Computed values

DFT-r2SCAN gives LaNbPt2Sn2 (Pmn21) an effective mass of electrons of 0.99 m_e. DFT-r2SCAN predicts that PbCu2SiS4 (P3221) has an effective mass of electrons of 0.97 m_e. r2SCAN+U predicts that SnMoF6 (C2/m) has an effective mass of electrons of 15.00 m_e. r2SCAN+rVV10 predicts that Na2Y2NpSe6 (C2/m) has an effective mass of electrons of 4.70 m_e. r2SCAN+rVV10 gives C8H9ClN4O (P-1) an effective mass of electrons of 2.60 m_e. DFT-r2SCAN gives MnPaP2N6 (C2/c) an effective mass of electrons of 3.90 m_e. r2SCAN+rVV10 gives CsEr6CI12 (R-3) an effective mass of electrons of 2.70 m_e. DFT-r2SCAN gives Cs3PaU2O9 (P-3m1) an effective mass of electrons of 4.80 m_e. DFT-r2SCAN predicts that MgMnN2 (R-3m) has an effective mass of electrons of 1.80 m_e. r2SCAN+rVV10 gives CrB6H16 (P-1) an effective mass of electrons of 4.20 m_e. DFT-r2SCAN gives Fr4Pd(PO4)2 (P-1) an effective mass of electrons of 42.00 m_e. DFT-r2SCAN gives Gd2Zr2O7 (Fd-3m) an effective mass of electrons of 0.83 m_e.